| Compound | Space group | Case | Theory | Remark | Result | lab value |
|---|---|---|---|---|---|---|
| CaLaPd6Au4 | Immm | - | MACE-MPA-0 (machine-learned potential) | - | formation energy -0.53 eV per atom | - |
| Cd4Zn3S5Te2 | R3m | - | PBEsol | - | volume 24.6 Å³ per atom | - |
| trigonal HfWSe$_{2}$Te$_{2}$ | P3m1 | - | r²SCAN+rVV10 | - | density of states within about 0.2 eV of the Fermi level 0.246 states/eV per atom | - |
| monoclinic ordered Na$_{0.5}$Li$_{1.5}$SrS$_{2}$ | Cm | - | PET-OMat-S (machine-learned potential) | - | formation energy -1.60 eV per atom | - |
| triclinic ordered Ag$_{2}$ZnSiSe$_{1.5}$S$_{2.5}$ | P1 | - | PET-OMat-S+D3(BJ) (machine-learned potential) | - | bulk modulus 63 GPa | - |
| orthorhombic Ga$_{2}$Se$_{3}$ | Pnma | - | HSE06 | - | computed smallest direct gap 2.094 eV | Ga2Se3 (α, sphalerite, F-43m): smallest direct gap = 2.1 eV |
| tetragonal InAl$_{2}$BN$_{4}$ | P-42m | (001)-plane biaxial strain: +2% | CHGNet 0.3.0 (machine-learned potential) | - | energy relative to the unstrained cell 5.322 meV/atom; mean in-plane stress, positive in tension 4.171 GPa | - |
| rhombohedral Ta$_{2}$MoN$_{3}$ | R32 | +1% [0001] uniaxial strain | PET-MAD-S 1.6 (machine-learned potential) | - | lowest optical phonon at the zone centre (negative if imaginary) 181.0 cm⁻¹ | - |
| tetragonal Al$_{2}$TeSe$_{4}$ | I4/m | - | TASK | - | hole mass (harmonic mean over directions) 1.100 m_e | - |
| LaRh2Zn4 | I4/mmm | - | r²SCAN | - | volume 16.3 Å³ per atom | - |
| MoRuCoSi3 | Pmm2 | - | PBEsol | - | volume 14.4 Å³ per atom | - |
| orthorhombic In$_{2}$Al$_{2}$As$_{3}$N | Amm2 | - | r²SCAN+D3(BJ) | - | formation energy -0.38 eV per atom | - |
| tetragonal ordered Cs$_{1.5}$Rb$_{0.5}$Se | P-4m2 | 0.5 GPa | r²SCAN | - | computed smallest direct gap 2.208 eV | - |
| tetragonal ordered Ge$_{0.25}$Si$_{0.75}$C | P-4m2 | [001] axis strained by +3%, remaining dimensions unchanged | r²SCAN | - | static dielectric constant 10.2 | - |
| Cd3Hg3Se2Te4 | Cm | +1.2% uniaxial strain along [010] | PBEsol | without LO-TO splitting | highest zone-center phonon 174 cm⁻¹ | - |
| tetragonal Rh$_{5}$Pt | P4/mmm | in the unit cell of Pd$_{5}$Pt | LDA | - | density of states within about 0.2 eV of the Fermi level 1.615 states/eV per atom | - |